{"compound": "hexagonal K₃MgIr₂O₉", "space_group": "P6₃/mmc, #194", "method": "DFT-r2SCAN", "calculated VBM–CBM gap [eV]": 0.00}
{"compound": "triclinic Zn₃Ni₅Fe₁₆O₃₂", "space_group": "P1, #1", "method": "r²SCAN+U", "average Bader charge of Zn [e]": 1.34, "average Bader charge of Ni [e]": 1.32, "average Bader charge of Fe [e]": 1.89, "average Bader charge of O [e]": -1.28}